| Crystal | System | Functional | Remark | Result |
|---|---|---|---|---|
| amorphous TiO2 with 4.1 OH per nm², carrying the product of O-H* + MoCp2H2 → O-MoH(C5H5)2* + H2 | reaction MoH(C5H5)2* + H2 → MoH2(C5H5)2* + H* (with that H on an atom that held the fragment, and then MoC10H12 leaves to the gas), 1.46 nm² cell | HSE06-D3(BJ)//r2SCAN+rVV10 | not checked against measurements; one patch of a glass that a learned potential made | reaction energy with the products still adsorbed, referenced to the separated reactants -0.98 eV; ΔEr for non-interacting reactants going to non-interacting products 0.51 eV; desorption energy E_des of the gas-phase product 1.49 eV |
| clean (100)-oriented TiN surface | reaction [CHO2]* + Mo(CO)6 → [CHO2]Mo(CO)5* + CO at a full inhibitor layer of HCOOH (bound by HCOOH → CHO2* + ½ H2; 5.6 per nm²), 1.78 nm² surface unit cell | r2SCAN+rVV10 | not checked against measurements | reaction energy with the products still adsorbed, referenced to the separated reactants 0.79 eV; ΔEr for non-interacting reactants going to non-interacting products 1.01 eV |
| wurtzite CoO(0001) with 5.7 bridging OH per nm² (a model of cobalt's native oxide) | dicarbonyl(cyclopentadienyl)(ethyl)ruthenium adsorbed, 1.40 nm² cell | r2SCAN+rVV10 | - | change in the cell's dipole moment on adsorption (positive if its positive end points outward) 0.42 e Å; vibrational zero-point term in the adsorption energy 0.01 eV; entropy change on adsorption (harmonic approximation, 250 °C, 1 bar) -188 J/(mol K) |
| Si(110) surface with each topmost Si atom capped by one hydrogen atom | reaction Si-H* + MoOCl4 → Si-Cl* + MoHOCl3, at a gas pressure of 10 Pa, in a 1.25 nm² simulation cell | transition-state theory on rev-vdW-DF2//r2SCAN+rVV10 | this method missed its lab check on sticking probabilities; an electron probably moves on adsorption; the path was followed in a higher electronic state; with estimated vibrations | log10(r_net / s⁻¹) per site at 150 °C, competing reactions neglected -9.4; log10(r_net / s⁻¹) per site at 250 °C, competing reactions neglected -7.7; log10(r_net / s⁻¹) per site at 350 °C, competing reactions neglected -6.5; log10(r_net / s⁻¹) per site at 450 °C, competing reactions neglected -5.7 |
| amorphous Al2O3 with 7.2×10¹⁴ OH/cm² | reaction O-H* + SiPh(OMe)3 → O-SiPh(OMe)2* + MeOH (SiPh(OMe)3 = trimethoxy(phenyl)silane), at a gas pressure of 10 Pa, in a 2.22 nm² simulation cell | transition-state theory on rev-vdW-DF2//r2SCAN+rVV10 | this method missed its lab check on sticking probabilities; a higher saddle may lie on the way; an unconfirmed saddle; from a constrained structure, not a true saddle; one patch of a glass that a learned potential made; the saddle may be that of another motion; the slab has a lower form | activation energy for reaction out of the adsorbed state from the Arrhenius equation at 250 °C 1.12 eV; lg(k/s⁻¹) for the reaction starting from the adsorbed state, 250 °C 1.2; log10 of the back-reaction rate constant in s⁻¹ at 250 °C 0.5; log10 of the reaction probability per surface collision at 250 °C -6.7 |
| amorphous HfO2 with 6.7×10¹⁴ OH/cm² | reaction Hf(NMe2)4 → HfC8H24N4(H)* (in which the surface's O-H bond parts, with what it took from the surface in brackets; Hf(NMe2)4 = tetrakis(dimethylamido)hafnium) at a full inhibitor layer of benzotriazole (bound by benzotriazole + OH* → C6H4N3* + H2O; 4.2 per nm²), 1.19 nm² surface unit cell | r2SCAN+rVV10 | one patch of a glass that a learned potential made; the inhibitors move aside, over an unknown barrier | r‡(N–H) for the reacting atoms 1.68 Å; r‡(O–H) for the reacting atoms 1.05 Å |
| Ru(0001) with a complete fcc-hollow H monolayer versus amorphous SiO2 having a surface OH density of 4.1 per nm² | initial uptake of tricarbonyl(trimethylenemethane)ruthenium with no inhibitor, gas-phase precursor at a pressure of 10 Pa | transition-state theory on r2SCAN+rVV10 (no better than guessing on published processes) | this method missed its lab check on sticking probabilities; first steps on ideal surfaces, not a film's selectivity; one patch of a glass that a learned potential made; the reference surface relaxed to a lower form; the slab has a lower form; this approach missed its lab check on selectivity | base-10 logarithm of the uptake rate on H-precovered Ru divided by that on SiO2 at 150 °C -8.2 |
| clean Rh(111) surface | reaction MoCl5 → MoCl4* + Cl* at a full inhibitor layer of butanethiol (bound by BuSH → C4H9S* + ½ H2; 7.0 per nm²), less one molecule per cell,, 0.99 nm² surface unit cell | optB88-vdW//r2SCAN+rVV10 | not checked against measurements; includes a rearrangement of the surface; its electronic state is in doubt; r2SCAN+rVV10's magnetism here may be an artefact; the inhibitors move aside, over an unknown barrier; the reference layer relaxed to a lower form | reaction energy with the products still adsorbed, referenced to the separated reactants -1.15 eV |
| bare Mo(110) | reaction InCp → In* + C5H5* (InCp = (cyclopentadienyl)indium) at a full inhibitor layer of (dimethylamino)trimethylsilane (bound by SiMe3(NMe2) → SiC5H14N* + ½ H2; 2.0 per nm²), 1.54 nm² cell, gas at 10 Pa | transition-state theory on optB88-vdW//r2SCAN+rVV10 | not checked against measurements; a higher saddle may lie on the way; from a constrained structure, not a true saddle; the inhibitors move aside, over an unknown barrier; the top may be a constrained point on the way into the layer; with estimated vibrations | log10(r_net / s⁻¹) per site at 150 °C, competing reactions neglected -3.1; log10(r_net / s⁻¹) per site at 250 °C, competing reactions neglected -2.5; log10(r_net / s⁻¹) per site at 350 °C, competing reactions neglected -2.1 |
| β-phase Si3N4(0001) covered by 6.0 OH and 6.0 NH per nm² | reaction N-H* + Ru(C6H6)(chd) → N-Ru(C6H6)(chd·H)* (Ru(C6H6)(chd) = (benzene)(1,3-cyclohexadiene)ruthenium), at a gas pressure of 10 Pa, in a 1.50 nm² simulation cell | transition-state theory on r2SCAN+rVV10 | this method missed its lab check on sticking probabilities; a higher saddle may lie on the way; a lower path may exist; a spin crossing wasn't calculated; other bonds change too; the path runs on past a lower product; the product can fall back, so it assumes a further step that takes 1 s; the saddle may be that of another motion; the slab has a lower form; with estimated vibrations | log10(r_net / s⁻¹) per site at 150 °C, competing reactions neglected -41.5; log10(r_net / s⁻¹) per site at 250 °C, competing reactions neglected -36.4; log10(r_net / s⁻¹) per site at 350 °C, competing reactions neglected -32.9; log10(r_net / s⁻¹) per site at 450 °C, competing reactions neglected -30.3 |
| α-cristobalite SiO2(101) with a surface OCH3 density of 4.9 nm⁻² | reaction OMe* + HfCl4 → Cl* + HfCl3(OMe), at a gas pressure of 10 Pa, in a 1.63 nm² simulation cell | transition-state theory on rev-vdW-DF2//r2SCAN+rVV10 | this method missed its lab check on sticking probabilities | activation energy for reaction out of the adsorbed state from the Arrhenius equation at 250 °C 1.30 eV; lg(k/s⁻¹) for the reaction starting from the adsorbed state, 250 °C -1.2; log10 of the back-reaction rate constant in s⁻¹ at 250 °C 8.5; log10 of the reaction probability per surface collision at 250 °C -12.1 |
| bare W(110) | reaction [C3H4F3S]* + MoCl5 → Cl* + [C3H4F3S]MoCl4 at a full inhibitor layer of CF3C2H4SH (bound by CF3C2H4SH → C3H4SF3* + ½ H2; 6.1 per nm²), 1.48 nm² cell | rev-vdW-DF2//r2SCAN+rVV10 | not checked against measurements; the top may be a constrained point on the way into the layer | ETS relative to the separated reactants 5.79 eV |
| clean Ru(0001) surface | reaction Ru(tmm)(CO)3 → Ru(tmm)(CO)2* + CO* (Ru(tmm)(CO)3 = tricarbonyl(trimethylenemethane)ruthenium) at a full inhibitor layer of pinacolborane (bound by HBpin → BC6H12O2* + ½ H2; 2.5 per nm²), less one molecule per cell,, 1.57 nm² surface unit cell | rev-vdW-DF2//r2SCAN+rVV10 | not checked against measurements | reaction energy with the products still adsorbed, referenced to the separated reactants -3.63 eV |
| amorphous WO3 with 4.1 OH per nm² (a model of tungsten's native oxide), carrying the product of O-H* + Ru(cymene)(chd) → O-Ru(chd)(cymene·H)* | reaction Ru(chd)(cymene·H)* + H2 → Ru(cymene·H)(H2)* + chd, at a gas pressure of 10 Pa, in a 1.46 nm² simulation cell | transition-state theory on rev-vdW-DF2//r2SCAN+rVV10 | not checked against measurements; a higher saddle may lie on the way; a lower path may exist; an unconfirmed saddle; from a constrained structure, not a true saddle; one patch of a glass that a learned potential made; with estimated vibrations | lg(k/s⁻¹) for the reaction starting from the adsorbed state, 250 °C -0.4 |
| amorphous InGaZnO4 with 6.9×10¹⁴ OH/cm² | reaction O-H* + Ru(EtCp)2 → O-Ru(EtCp)* + EtCpH (Ru(EtCp)2 = bis(ethylcyclopentadienyl)ruthenium) at a full inhibitor layer of aniline (bound by aniline + OH* → C6H6N* + H2O; 4.3 per nm²), at a gas pressure of 10 Pa, in a 1.16 nm² simulation cell | transition-state theory on HSE06-D3(BJ)//r2SCAN+rVV10 | not checked against measurements; a higher saddle may lie on the way; one patch of a glass that a learned potential made; the slab has a lower form; with estimated vibrations | activation energy for reaction out of the adsorbed state from the Arrhenius equation at 250 °C 4.21 eV; lg(k/s⁻¹) for the reaction starting from the adsorbed state, 250 °C -27.9; log10 of the back-reaction rate constant in s⁻¹ at 250 °C 12.5; log10 of the reaction probability per surface collision at 250 °C -39.3 |
| bare Cu(111) | reaction Ru(chd)(CO)3 → Ru(chd)(CO)2* + CO* (Ru(chd)(CO)3 = tricarbonyl(1,3-cyclohexadiene)ruthenium) at a full inhibitor layer of pyridine (bound by pyridine → C5H4N* + ½ H2; 4.7 per nm²), less one molecule per cell,, 1.48 nm² cell | rev-vdW-DF2//r2SCAN+rVV10 | not checked against measurements; the inhibitors move aside, over an unknown barrier | reaction energy with the products still adsorbed, referenced to the separated reactants 1.27 eV |
| hydroxylated rutile SnO2(110) with terminal and bridging OH at 4.7 and 4.7 per nm² respectively | MoO2Cl2 adsorbed on a full inhibitor layer of (dimethylamino)trimethylsilane (bound by SiMe3(NMe2) + H* → SiC3H9* + C2H7N; 2.3 per nm²), at a gas pressure of 10 Pa, in a 1.29 nm² simulation cell | transition-state theory on HSE06-D3(BJ)//r2SCAN+rVV10 | not checked against measurements; sensitive to the slab's thickness; with estimated vibrations | common logarithm of the fraction of sites occupied by the intact molecule at equilibrium at 400 °C, disregarding reactions -9.9 |
| bare Si-Co-Si-terminated CoSi2(111) surface | MoO2Cl2 adsorbed on a full inhibitor layer of aniline (bound by aniline → C6H6N* + H*; 3.6 per nm²), less one molecule per cell,, 1.10 nm² surface unit cell | transition-state theory on r2SCAN+rVV10 | not checked against measurements; with estimated vibrations | Arrhenius Ea for molecular desorption at 400 °C 2.84 eV; lg(A/s⁻¹) for desorption of the undissociated molecule, T = 400 °C 19.3; 250 °C rate constant for desorption as the intact molecule, as log10(k/s⁻¹) -8.1; 400 °C rate constant for desorption as the intact molecule, as log10(k/s⁻¹) -2.0; 550 °C rate constant for desorption as the intact molecule, as log10(k/s⁻¹) 1.9 |
| distorted bare cubic TaN(100) surface | reaction Ru(EtCp)2 → C14H17Ru* + H* (by C-H scission, with the H going to the surface's N; Ru(EtCp)2 = bis(ethylcyclopentadienyl)ruthenium), at a gas pressure of 10 Pa, in a 1.54 nm² simulation cell | transition-state theory on rev-vdW-DF2//r2SCAN+rVV10 | this method missed its lab check on sticking probabilities; a structure isn't fully relaxed; its electronic state is in doubt; the ideal slab's distortion is peculiar to this cell; the product can fall back, so it assumes a further step that takes 1 s; with estimated vibrations | log10(r_net / s⁻¹) per site at 150 °C, competing reactions neglected -15.0; log10(r_net / s⁻¹) per site at 250 °C, competing reactions neglected -14.7; log10(r_net / s⁻¹) per site at 350 °C, competing reactions neglected -14.5; log10(r_net / s⁻¹) per site at 450 °C, competing reactions neglected -14.3 |
| amorphous MoO3 surface bearing 4.1 OH groups per square nanometer, a model of the native oxide on Mo metal | bis(ethylcyclopentadienyl)ruthenium adsorbed on a full inhibitor layer of aniline (bound by aniline + OH* → C6H6N* + H2O; 2.7 per nm²), less one molecule per cell,, 1.46 nm² surface unit cell | r2SCAN+rVV10 | not checked against measurements; one patch of a glass that a learned potential made | adsorption energy of the intact molecule, negative when bound -0.97 eV |
| AlN(0001), with NH2 on three in four of the top Al atoms and NH3 on the rest, carrying the product of Mo(PhEt)2 → Mo(PhEt)* + PhEt | reaction Mo(PhEt)* + H2 → MoH(PhEt·H)*, 1.00 nm² surface unit cell | r2SCAN+rVV10 | not checked against measurements; a higher saddle may lie on the way; a lower path may exist; its electronic state is in doubt; the polar slab has an unscreened field; the precursor's own reaction is doubtful; the reference surface relaxed to a lower form | ETS relative to the separated reactants 0.70 eV |
| bare C54-TiSi2(001) | tetrakis(dimethylamido)hafnium adsorbed on a full inhibitor layer of ethanol (bound by EtOH → C2H5O* + H*; 5.1 per nm²), less one molecule per cell,, 1.57 nm² cell, gas at 10 Pa | transition-state theory on r2SCAN+rVV10 | not checked against measurements; the slab has a lower form; with estimated vibrations | common logarithm of the fraction of sites occupied by the intact molecule at equilibrium at 250 °C, disregarding reactions -8.1 |
| hydroxylated monoclinic ZrO2(-111), with 4.5 bridging OH per nm² | reaction MoCl5 → MoCl4* + Cl* at a full inhibitor layer of butanal (bound by butanal + H* → C4H9O*; 3.0 per nm²), less one molecule per cell,, 1.33 nm² cell | HSE06-D3(BJ)//r2SCAN+rVV10 | not checked against measurements; in the adsorbed product the ligand only bridges to the surface; other bonds change too | reaction energy with the products still adsorbed, referenced to the separated reactants -3.87 eV |
| Cu2O(100) with 5.6 bridging OH per nm² (a model of copper's native oxide), carrying the product of O-H* + CoCp2 → O-Co(C5H5)* + CpH | reaction Co(C5H5)* + H2 → CoH* + CpH, 1.43 nm² cell | optB88-vdW//r2SCAN+rVV10 | not checked against measurements; a bond of the adsorbed molecule is much longer than in the gas; a spin crossing wasn't calculated; the precursor's own reaction is doubtful | activation energy from the adsorbed state 0.63 eV |
| clean WC(0001) (W-terminated) | MoO2Cl2 adsorbed, at a gas pressure of 10 Pa, in a 0.88 nm² simulation cell | transition-state theory on optB88-vdW//r2SCAN+rVV10 | not checked against measurements; a bond of the adsorbed molecule is much longer than in the gas; a lower, reacted state exists; a structure isn't fully relaxed | common logarithm of the fraction of sites occupied by the intact molecule at equilibrium at 250 °C, disregarding reactions 0.0 |
| bare Cu(111) surface relative to amorphous HfO2 with 6.7 OH nm⁻² | initial uptake of dimethylbis(methylcyclopentadienyl)hafnium with no inhibitor, gas-phase precursor at a pressure of 10 Pa | transition-state theory on r2SCAN+rVV10 (no better than guessing on published processes) | this method missed its lab check on sticking probabilities; first steps on ideal surfaces, not a film's selectivity; one patch of a glass that a learned potential made; the limits are for a further step that takes 1 s or no time; this approach missed its lab check on selectivity; uptake on Cu(111) may be too high; uptake on HfO2 is rough | lower bound on the orders of magnitude by which uptake is faster on Cu(111) than on HfO2 at 150 °C -4.6; lower bound on the orders of magnitude by which uptake is faster on Cu(111) than on HfO2 at 250 °C -2.0; lower bound on the orders of magnitude by which uptake is faster on Cu(111) than on HfO2 at 350 °C -1.3; upper limit of the common logarithm of the uptake rate on Cu(111) divided by that on HfO2, 150 °C 1.5; upper limit of the common logarithm of the uptake rate on Cu(111) divided by that on HfO2, 250 °C 0.4; upper limit of the common logarithm of the uptake rate on Cu(111) divided by that on HfO2, 350 °C 0.5 |